AlWC2 (P3m1, no. 156), B-for-C substitution (next to 1 Al and 3 W), substituted fraction x = 1/18; BLYP (remark: doubtful: it includes the strain energy of another functional's geometry); ΔE_sub: 0.5 eV
InScN2 (P1, no. 1), Ti-for-Sc substitution (site 3 of 3), substituted fraction x = 1/6; DFT (LDA) (remark: doubtful: it includes the strain energy of another functional's geometry); ΔE_sub: 1.0 eV
CaBaTe4 (P4/nbm, no. 125), Na-for-Ca substitution, substituted fraction x = 1/8; DFT-HSE06 (remark: doubtful: it includes the strain energy of another functional's geometry); ΔE_sub: 2.0 eV
ZnCo2Zr (P4/mmm, no. 123), Mg-for-Zn substitution, substituted fraction x = 1/8; PET-OMAD-S (machine-learned potential); ΔE_sub: 0.6 eV
Zn2Rh4HfSi (P4/mmm, no. 123), Al-for-Si substitution, substituted fraction x = 1/4; DFT-PBEsol; ΔE_sub: -0.4 eV
ZnNiY2 (Fm-3m, no. 225), Cu-for-Ni substitution, substituted fraction x = 1/8; PET-OMat-S (machine-learned potential); ΔE_sub: 0.2 eV
Mg3Ba2Si4 (P-1, no. 2), Zr-for-Ba substitution (14-fold site), substituted fraction x = 1/8; MS0 (remark: doubtful: it includes the strain energy of another functional's geometry); ΔE_sub: 2.5 eV
AlCoMo3Nb3 (R3, no. 146), Au-for-Co substitution, substituted fraction x = 1/4; SOGGA (remark: doubtful: it includes the strain energy of another functional's geometry); ΔE_sub: -0.3 eV
Sn2Ru (I4/mcm, no. 140), Be-for-Sn substitution, substituted fraction x = 1/16; DFT-PBEsol; ΔE_sub: 1.4 eV
B2 IrAl (Pm-3m), Li substituting for Al, 1 in 16; vdW-DF3-opt1; ΔE_sub: 0.0 eV
AgSr2 (C2/m, no. 12), K-for-Sr substitution (3-fold site), substituted fraction x = 1/24; vdW-DF (remark: doubtful: it includes the strain energy of another functional's geometry); ΔE_sub: 0.5 eV
BiPd2Te3 (P-3m1, no. 164), I-for-Te substitution, substituted fraction x = 1/18; PET-OMAD-S (machine-learned potential); ΔE_sub: 0.1 eV